First-principles data

## AlSc2Rb2CsF12 (space group P-1, no. 2)
NEVPT2 results
energy of the ⁴T2 crystal-field band of trivalent chromium: 1.72 eV
Cr(III) ⁴T1(F) vertical excitation energy: 2.84 eV